Computed values

compound	system	functional	remark	result
bare rutile TiO2(110)	ordered monolayer of the thiol C18H38S (R-SH → RS* + H*, R = octadecyl, H* on a surface anion), 3.49 molecules per nm², 2 per cell	optB88-vdW on rev-vdW-DF2 geometries	this kind of calculation missed its lab check; sensitive to the slab's thickness; such changes were mostly too negative; protons moved, so the layer isn't quite the equation's product	WF shift vs. uncoated substrate (flat-band vacuum-level step) -1.15 eV
bare monoclinic HfO2(-111)	ordered monolayer of the amine C4H11N (R-NH2 → RNH2*, R = butyl), 4.58 molecules per nm², 2 per cell	r²SCAN+rVV10 on rev-vdW-DF2 geometries	this kind of calculation missed its lab check; such changes were mostly too negative	WF shift vs. uncoated substrate (flat-band vacuum-level step) -2.68 eV
bare Cu(100)	ordered monolayer of the phosphonic acid C6H7O3P (R-PO(OH)2 → RPO3* + H2, R = phenyl), 4.51 molecules per nm², 2 per cell	r²SCAN+rVV10 on rev-vdW-DF2 geometries	this kind of calculation missed its lab check; such changes were mostly too negative	ΔΦ -0.05 eV
clean molybdenum (110) surface	ordered monolayer of the phosphonic acid C8H19O3P (R-PO(OH)2 → RPO3* + H2, R = octyl), 3.58 molecules per nm², 1 per cell	BEEF-vdW on rev-vdW-DF2 geometries	this kind of calculation missed its lab check; such changes were mostly too negative	ΔΦ -1.65 eV
clean tungsten (110) surface	ordered monolayer of the carboxylic acid C19H38O2 (R-COOH → RCOO* + ½ H2, R = octadecyl), 4.72 molecules per nm², 1 per cell	BEEF-vdW on rev-vdW-DF2 geometries	this kind of calculation missed its lab check; such changes were mostly too negative	ΔΦ -2.10 eV
clean cobalt (0001) surface	ordered monolayer of the phosphonic acid C12H27O3P (R-PO(OH)2 → RPO3* + H2, R = dodecyl), 3.17 molecules per nm², 1 per cell	optB88-vdW on rev-vdW-DF2 geometries	this kind of calculation missed its lab check; such changes were mostly too negative; noisy by about 0.05 eV	ΔΦ -1.01 eV
pristine (100) face of TiN	ordered monolayer of the amine C12H27N (R-NH2 → RNH2*, R = dodecyl), 4.48 molecules per nm², 2 per cell	BEEF-vdW on rev-vdW-DF2 geometries	this kind of calculation missed its lab check; such changes were mostly too negative	ΔΦ -1.23 eV
adsorbate-free α-Al₂O₃(0001)	ordered monolayer of the carboxylic acid C13H23F3O2 (R-COOH → RCOO* + H*, R = 12,12,12-trifluorododecyl, H* on a surface anion), 2.56 molecules per nm², 1 per cell	BEEF-vdW on rev-vdW-DF2 geometries	this kind of calculation missed its lab check; such changes were mostly too negative	WF shift vs. uncoated substrate (flat-band vacuum-level step) -0.96 eV
bare monoclinic WO3(001)	ordered monolayer of the sulfonic acid C12H26O3S (R-SO3H → RSO3* + H*, R = dodecyl, H* on a surface anion), 1.84 molecules per nm², 1 per cell	r²SCAN+rVV10 on rev-vdW-DF2 geometries	this kind of calculation missed its lab check; such changes were mostly too negative; protons moved, so the layer isn't quite the equation's product	WF shift vs. uncoated substrate (flat-band vacuum-level step) -0.61 eV
bare Cu2O(111)	ordered monolayer of the phosphonic acid C11H25O4P (R-PO(OH)2 → RPO3H* + H*, R = 11-hydroxyundecyl, H* on a surface anion), 3.23 molecules per nm², 1 per cell	optB88-vdW on rev-vdW-DF2 geometries	this kind of calculation missed its lab check; such changes were mostly too negative; a non-stoichiometric surface may be more stable; includes a rearrangement of the surface	WF shift vs. uncoated substrate (flat-band vacuum-level step) -0.84 eV
OH-terminated α-cristobalite SiO₂(101) (single silanols, 4.9 nm⁻²)	ordered monolayer of the silanetriol C12H12O3Si (O-H* + R-Si(OH)3 → O-Si(OH)2R* + H2O, R = biphenyl-4-yl), 2.45 molecules per nm², 1 per cell	rev-vdW-DF2	this kind of calculation missed its lab check; such changes were mostly too negative; the silanes aren't cross-linked	WF shift vs. uncoated substrate (flat-band vacuum-level step) -1.84 eV
bare Ru(0001)	ordered monolayer of the alcohol C4H10O (R-OH → RO* + ½ H2, R = butyl), 4.54 molecules per nm², 2 per cell	rev-vdW-DF2	this kind of calculation missed its lab check; such changes were mostly too negative	ΔΦ -1.79 eV